First-principles data

compound	symmetry	system	method	ΔE$_f$ [eV]
O2 S1 Sc2	P6$_3$/mmc	V$_{\mathrm{S}}^{0}$ defect, S-rich chemical potentials	r²SCAN	4.4
Cu2Sb-type MnAlGe	P4/nmm	V$_{\mathrm{Mn}}^{0}$ defect, Mn-rich chemical potentials	r²SCAN	0.8
Cd5 S4 Te1	I$\bar{4}$m2	V$_{\mathrm{Cd}}^{0}$ defect, lattice site 4e, (x, y, z) = (0, 0, 0.19), at the Cd-rich chemical potential	r2SCAN+rVV10	2.7
P1 Se5 Zr4	C2/m	V$_{\mathrm{P}}^{0}$ defect, P-rich chemical potentials	r²SCAN	4.0